First-principles data

formula  symmetry  case  method  calculated electronic band gap [eV]  observed
ZrO$_2$  P4$_2$/nmc, tetragonal  -2.4% biaxial strain parallel to (001)  HSE06 hybrid DFT  5.95  unstrained ZrO2 (tetragonal, P42/nmc): band gap 5.8 eV
rutile SnO2  P42/mnm  -  DFT (PBE)  0.79  band gap 3.7 eV (n-type)
TaSe$_2$  R$\bar{3}$m, rhombohedral  -  LDA (VWN)  0.00  TaSe2 (phase not stated): band gap 0 eV (a metal, no gap)
pyrite-type RuS$_2$  Pa$\bar{3}$, cubic  at 9 GPa  rev-vdW-DF2  0.51  RuS2 (Pa-3) at ambient pressure: band gap 1.3 eV (indirect)
Al$_5$InTe$_3$Se$_3$  -  atomically thin sheet, biaxial in-plane strain ε = +1%  DFT-LDA  1.67  -
Cu$_2$CdSnTe$_4$  I$\bar{4}$2m, tetragonal  -  HSE06 hybrid DFT  0.61  -
berndtite (SnS$_2$)  P$\bar{3}$m1, trigonal  +2% biaxial strain parallel to (0001)  GW (G0W0 from PBE)  1.82  SnS2 (P-3m1): band gap 2.1 eV (n-type)
MgCdZn$_2$O$_4$  Amm2, orthorhombic  under +1.5% shear between [001] and [010]  DFT (PBEsol)  0.66  -
KInP$_2$Te$_7$  C2, monoclinic  -  r2SCAN meta-GGA  0.00  -
PtS$_2$  P$\bar{3}$m1, trigonal  +1.6% biaxial strain parallel to (0001)  DFT-LDA  0.00  unstrained PtS2 (P-3m1): band gap 0.95 eV
Pb2CdCl6  P3m1  -  rev-vdW-DF2  2.66  -
Al$_3$As$_2$Sb  Imm2, orthorhombic  -  B3LYP  2.52  -